1. gas-phase reaction PtHMe(cod) → Pt(cod) + CH4, cod: 1,5-cyclooctadiene: PBE0-D3(BJ) magnitude of the imaginary vibrational frequency at the first-order saddle point 657 cm^-1, breaking Pt-H bond length in the transition state 1.604 Å, breaking Pt-C bond length in the transition state 2.148 Å, RTS(C-H) for bond formation 1.394 Å
2. the gas-phase reaction AlH2I → AlH + HI: ωB97M-V magnitude of the imaginary vibrational frequency at the first-order saddle point 659 cm^-1, breaking Al-H bond length in the transition state 1.727 Å, breaking Al-I bond length in the transition state 3.019 Å, RTS(I-H) for bond formation 1.908 Å